Crystal & System & Method & Remark & Result \\
\hline
interstitial C at the coincidence interface of RuAl(110) with N-terminated TiN(111) & 1.64 nm² of interface per solute atom, surface cell ratio 13:21, relative rotation 11.3°, residual TiN strain 1.7% / -1.2% & RPBE & not checked against measurements; an idealized interface, with no sites tried inside the TiN & ground-state-site segregation energy from an interstitial site in bulk RuAl (negative if energetically favourable) -0.28 eV \\
Σ3 [1$\bar{1}$0](112) symmetric tilt grain boundary in RuAl of CsCl type, doped with H on an interstitial site & solute concentration at the boundary of 1 atom/0.87 nm² & r2SCAN & not checked against measurements; the host has moments that may be an artifact & ground-state-site segregation energy from an interstitial site in bulk RuAl (negative if energetically favourable) -0.28 eV \\
interstitial C at the metastable form of the coincidence interface of RuAl(110) with O-terminated α-quartz SiO2(0001) & 1.26 nm² of interface per solute atom, surface cell ratio 10:6, relative rotation 0°, residual SiO$_{2}$ strain 1.1% / -1% & PBEsol & not checked against measurements; an idealized interface, with no sites tried inside the SiO2; the partner has distorted; the clean interface may be only metastable; the interface was relaxed in a higher electronic state & ground-state-site segregation energy from an interstitial site in bulk RuAl (negative if energetically favourable) -0.91 eV \\
interstitial C segregated to the RuAl(110)/WC-structured TaN(0001) interface with Ta termination of the TaN & 1.51 nm² of interface per solute atom, surface cell ratio 6:10, relative rotation 24.7°, residual TaN strain 1.6% / -0.5% & RPBE & not checked against measurements; an idealized interface, with no sites tried inside the TaN & ground-state-site segregation energy from an interstitial site in bulk RuAl (negative if energetically favourable) -1.23 eV \\
hydrogen interstitial at the coincident-site interface joining RuAl(110) to the Si-terminated 3C-SiC(111) face & lowest-energy interstitial site, 1 solute per 1.64 nm², 13:20 surface-cell coincidence, twist 16.1°, SiC strain 0.8% and -1.3% & r2SCAN & not checked against measurements; an idealized interface, with no sites tried inside the SiC & segregation energy referenced to an interstitial site in bulk RuAl (negative values favor segregation) -0.71 eV \\
interstitial nitrogen at the commensurate Ti(0001)/RuAl(110) interface & area per solute 1.26 nm², surface cell ratio 10:18, relative rotation 5.3°, residual Ti strain -2.2% / -4.2% & PBEsol & not checked against measurements; an idealized interface, with no sites tried inside the Ti & ground-state-site segregation energy from an interstitial site in bulk RuAl (negative if energetically favourable) -2.47 eV \\